Simulation summary

GGA-PBE gives Sm2MgS4 (space group Fd-3m) a formation energy of -1.85 eV/atom.
HSE predicts that ThTiSiO6 (space group Cm) has a theoretical least direct gap of 4.99 eV.
HSE predicts that Tl2CaC2O6 (space group #166) has a theoretical least direct gap of 4.94 eV.
HSE gives In2Te3 (space group C2/m) a theoretical band gap of 1.07 eV. As measured, In2Te3 (sphalerite, high-temperature, F-43m) has a band gap of 1.0 eV (298 K, approximate).
r²SCAN+U predicts that CrMnLiF6 (space group #113) has a largest altermagnetic splitting of 0.29 eV, a mean altermagnetic splitting of 0.060 eV and a lead of the best altermagnetic order over the best other of 1.7 meV per magnetic atom.
HSE gives zinc-blende indium phosphide (space group #216) a band gap by HSE06 of 1.35 eV. Experimentally, InP (F-43m) has a band gap of 1.35 eV (sphalerite, at Γ).
GGA-PBEsol predicts that ThPtP (space group P-6m2) has a magnetic moment of 0.00 μB/atom.
r²SCAN gives TiPb7Sr16O32 (space group #10) a formation energy of -2.38 eV/atom.
r²SCAN gives IrNdP (space group #109) a formation energy of -1.30 eV/atom.
r²SCAN, of the electrons alone predicts that scandium oxybromide (space group #59) has a refractive index of 1.955 and a birefringence of 0.215.
r²SCAN+rVV10 gives Sc3BiO4Cl4 (space group #99) a formation energy of -2.78 eV/atom.
r²SCAN predicts that BaPd5Sb3 (space group Cmcm) (no spin) has a density of 8.79 g/cm³, a cohesive energy of 4.05 eV/atom and a states at Fermi level of 0.40 per eV per atom.